First-principles data

TlSbSe2 in R-3m / HSE06 with spin-orbit coupling / band gap by HSE06 with spin-orbit coupling 0.07 eV / inversion energy by HSE06 (negative if inverted) -0.07 eV / topological band gap by HSE06 0.07 eV
LiGa4As3Te2 in I-4m2 / r²SCAN+rVV10 / volume 24.9 Å³/atom
LiLaMg2 in P4/nmm / DFT (r2SCAN) / magnetic moment 0.00 μB/atom
BeCdSn2P4 in I-4 / hybrid DFT (HSE06) / formation energy -0.20 eV/atom
Pb4MgTeSe4 in I4/m / r²SCAN+rVV10 / density 7.56 g/cm³ / energy above competing phases 55 meV/atom / cohesive energy 3.48 eV/atom
AlSb(BO3)2 in R-3 / rev-vdW-DF2 / computed band gap 3.67 eV
RbMnZrF7 in Cmcm / PBEsol+U / static dielectric constant 9.3
Lu3Sc4MgIr8 in P4/mmm / DFT (r2SCAN) / bulk modulus 169 GPa
(110) RaPbF6 surface in Cmme / DFT (r2SCAN) / surface energy 0.31 J/m2
Na2BaCaBi3 in P213 / DFT-PBEsol / magnetic moment 0.00 μB/atom
Ca6La6ScGa6Al6Hf6SbO48 in P1, (1-10) surface / DFT (r2SCAN) (remark: may be polar) / surface energy 1.51 J/m2
Li2ZnAl2(CN2)5 in C222, gap: own, wavelength: 266, thickness: 500 / r²SCAN with independent particles and B3LYP's gap, at long wavelengths / long-wave refractive index by independent particles 1.73 / long-wave birefringence by independent particles 0.560